DFT results

When an O atom (bonded to 2 In, 1 Ga and 1 Zn; 3.83 Å from the defect) at interstitial H (charge -1; as H on metal; nearest metals Zn at 1.8 Å, In at 2.0 Å, Zn at 2.1 Å, Ga at 3.1 Å and Ga at 3.4 Å) in amorphous InGaZnO4 quenched at 3 K/ps is calculated with LAK on r²SCAN geometries (remark: such values missed their lab check; a learned potential made the glass; usually not the lowest form at this charge; includes a lasting rearrangement of the glass; the sign means little, as η is near 1), the quadrupole coupling C_Q of ¹⁷O is -2.65 MHz.